Computed values

H4CoNBr3 (space group P6_3) by PET-OMat-S (machine-learned potential) → frequency of the lowest Γ-point optical mode (negative values denote imaginary frequencies) 12.56 cm⁻¹
wurtzite zinc(II) selenide (space group P6_3mc) by r²SCAN-L → ΔE relative to the B1 phase -304.4 meV per atom